Computed values

IrCu4Zn (P-6) | r²SCAN | magnetic moment 0.00 μB/atom
C15 ScIr<sub>2</sub> | r²SCAN | magnetic moment 0.00 μB/atom
Hf3IrGa5 (P-62m) | r²SCAN | magnetic moment 0.00 μB/atom
ThOSe (P4/nmm, #129) | r2SCAN+rVV10 | magnetic moment 0.00 μB/atom
AcPtInSn<sub>2</sub> (P4/nmm, #129) | r²SCAN | magnetic moment 0.00 μB/atom
LaBe3N3 (Pm-3n) | r²SCAN | magnetic moment 0.00 μB/atom
La16Cu15HgO15S16F (I-4) | HSE06 | magnetic moment 0.00 μB/atom
Ir<sub>6</sub>Sn<sub>5</sub>B<sub>2</sub> (P-62m, #189) | LDA | magnetic moment 0.00 μB/atom
InHf2TaO8 (C2/c) | r²SCAN | magnetic moment 0.00 μB/atom
EuCo2Al9 (P6/mmm) | r²SCAN | magnetic moment 0.58 μB/atom
NaH (P6<sub>3</sub>/mmc, #194) | r²SCAN | magnetic moment 0.00 μB/atom
Hf<sub>2</sub>Pb<sub>2</sub>S (P-3m1, #164) | r²SCAN | magnetic moment 0.00 μB/atom